Q: What does scattering in proportion to the density of states in r2SCAN with spin-orbit coupling give for Y2CF2 [R-3m] (temperature: 600, doping: 20)?
A: The Seebeck coefficient with 10²⁰ electrons per cm³ at 600 K, with scattering in proportion to the density of states is -205 μV/K and the Seebeck coefficient with 10²⁰ holes per cm³ at 600 K, with scattering in proportion to the density of states is 407 μV/K.

Q: What does scattering in proportion to the density of states in r2SCAN with spin-orbit coupling give for Li3AlP2 [P-4m2] (temperature: 600, doping: 20)?
A: The Seebeck coefficient with 10²⁰ electrons per cm³ at 600 K, with scattering in proportion to the density of states is -153 μV/K and the Seebeck coefficient with 10²⁰ holes per cm³ at 600 K, with scattering in proportion to the density of states is 303 μV/K.